- Ba6N3IBr2 in P-3m1, trigonal: r²SCAN+rVV10 energy above hull (E_hull) 1 meV per atom, cohesive energy of the solid 4.11 eV atom⁻¹, volumetric mass density 5.39 g/cm^3, formation energy with SOC -1.431 eV atom⁻¹